Calculated properties

HSE06 predicts that the (001) surface of Ir4Al in I4/m (9.6 Å film) (remark: doubtful: it includes the strain energy of another functional's geometry) has a specific surface energy of 3.14 J/m².

EAM (force field) gives a (11$\bar{2}$0) slab of AgPd in P$\bar{6}$m2 (7.0 Å thick layer) a specific surface energy of 1.38 J/m².

r2SCAN gives a neutral Sb vacancy (V$_\text{Sb}$) (site 1 of 2) in Sc$_{4}$Sb$_{2}$PS in P2/m (cell size N$_{atoms}$ = 32) a density of states N(E) averaged over approximately E$_{F}$ ± 0.4 eV of 0.406 states/eV per atom.

HISS gives the (100) surface of SnS in P4/nmm (10.4 Å film) a computed band gap E$_{g}$ of 0.87 eV. Measurements on bulk SnS (orthorhombic, Pnma) find a band gap of 1.08 eV.

PBEsol predicts that NbTa$_{3}$Hf$_{3}$C$_{7}$ in P1 (remark: doubtful: it relaxed to a cell whose proportions differ from the given one's by over 8%) has a density of states N(E) averaged over approximately E$_{F}$ ± 0.4 eV of 0.274 states/eV per atom.

r2SCAN gives a (001) slab of CuNi in C2/m (12.7 Å thick layer) (remark: doubtful: it includes the strain energy of another functional's geometry) a specific surface energy of 2.03 J/m².

PET-OMat-S (machine-learned potential) gives Si substituting for Ge (8-fold site) in HfGe2 in C2/c (1 in 20) an energy of substitution of -0.02 eV.

PBEsol predicts that Li9Mg2CoO3 in P-3m1 has a volume per atom of 12.6 Å3/atom.

r2SCAN predicts that Ni$_{2}$Pd$_{9}$Mn in P4/mmm has a cell parameter a of 3.850 Å and a length of lattice vector c of 11.56 Å.

r2SCAN+D3(BJ) gives HfSe$_{5}$ in Cmcm a cell parameter a of 3.675 Å, a b lattice parameter of 13.71 Å and a length of lattice vector c of 12.31 Å.

HSE06+D3 predicts that a two-dimensional crystal of ordered InSe$_{0.5}$S$_{0.5}$ in P6$_{3}$mc (thickness 1 layer) (remark: doubtful) has an electron affinity χ of 4.22 eV.

PBEsol gives a (11$\bar{2}$0) slab of Ti$_{4}$SbN$_{2}$S in P$\bar{6}$m2 (7.9 Å thick layer) a specific surface energy of 1.76 J/m².

OFR2 gives CoFeB$_{2}$ in Pmc2$_{1}$ a density of states N(E) averaged over approximately E$_{F}$ ± 0.4 eV of 0.574 states/eV per atom, a spin polarisation near the Fermi level of -42.89 % and a largest single-site spin moment (m$_{max}$) of 1.147 μB.

r2SCAN gives a (100) slab of Mo$_{3}$Ta$_{4}$ in C2/m (15.2 Å thick layer) a density of states N(E) averaged over approximately E$_{F}$ ± 0.2 eV of 0.732 states/eV per atom.

r2SCAN+SOC gives a W dopant on a vanadium site (W$_\text{V}$) (site 1 of 2) in Mo$_{4}$V$_{3}$Ta in Pmmm (1 in every 12 substituted) a density of states N(E) averaged over approximately E$_{F}$ ± 0.4 eV of 0.752 states/eV per atom.

SevenNet-l3i5 (machine-learned potential) predicts that Rh3Cu4Ni in Cmmm has an E$_{form}$ of 0.09 eV per atom.

GFN1-xTB (tight binding) gives Nb$_{8}$Ta in Immm a volume per atom of 18.8 Å3/atom.

HISS gives a (110) slab of Ag$_{3}$BaSb$_{2}$ in C2/m (13.2 Å thick layer) (remark: doubtful: it includes the strain energy of another functional's geometry) a specific surface energy of 0.56 J/m².

r2SCAN gives a neutral H interstitial in MnFeSi2 in P21 (32-atom cell, from the pure elements) a formation enthalpy of 0.71 eV.

r2SCAN predicts that W substituting for In in rock-salt InAs in Fm-3m (1 in 16) (remark: doubtful) has an energy of substitution of 1.22 eV.

PBEsol gives LaZrNi4Ga2 in P-6m2 a density of states N(E) averaged over approximately E$_{F}$ ± 0.4 eV of 0.689 states/eV per atom.

optPBE-vdW gives Br substituting for O in alpha-TeO2 in P41212 (1 in 16) a net spin magnetic moment per cell of 1 μB and a largest single-site spin moment (m$_{max}$) of 0.372 μB.

rev-vdW-DF2 predicts that Al$_{2}$InTi$_{3}$ in P4/mmm (remark: doubtful: it includes the strain energy of another functional's geometry) has an E$_{form}$ of -0.33 eV per atom.

PBEsol gives a (010) slab of Ga$_{2}$InN$_{2}$As in Imm2 (3.6 Å thick layer) a specific surface energy of 0.54 J/m².

r2SCAN predicts that LaPtAs in P63/mmc has a cell parameter a of 4.376 Å and a length of lattice vector c of 16.30 Å.

optB88-vdW gives a (110) slab of Ta$_{4}$ZrC$_{5}$ in I4/mmm (9.0 Å thick layer) (remark: doubtful: it includes the strain energy of another functional's geometry) a specific surface energy of 1.76 J/m².

DD-r2SCANH gives a Te dopant on an As site (Te$_\text{As}$) (site 4 of 4) in BiAs$_{2}$S$_{4}$ in P1 (1 in every 8 substituted) (remark: doubtful) a computed largest energy gap near the Fermi level of 0.957 eV.

r2SCAN gives a (010) slab of OsK$_{2}$Cs$_{2}$O$_{4}$ in C2/m (6.4 Å thick layer) a largest single-site spin moment (m$_{max}$) of 0.888 μB.

optPBE-vdW gives a Ga dopant on a Ta site (Ga$_\text{Ta}$) (6-fold site) in TaN in P$\bar{6}$2m (1 in every 18 substituted) (remark: doubtful: it includes the strain energy of another functional's geometry) an energy of substitution of 4.19 eV.

mBEEF predicts that ZnAuMgBa in R3m (remark: doubtful: it includes the strain energy of another functional's geometry) has an E$_{form}$ of -0.53 eV per atom.

PBEsol gives AgMg$_{3}$Ca$_{2}$ in P6$_{3}$/mmc an E$_{form}$ of -0.19 eV per atom.

r2SCAN predicts that Au$_{4}$Mg$_{4}$Sr$_{3}$ in Immm has a cell parameter a of 4.348 Å, a b lattice parameter of 8.261 Å and a length of lattice vector c of 15.33 Å.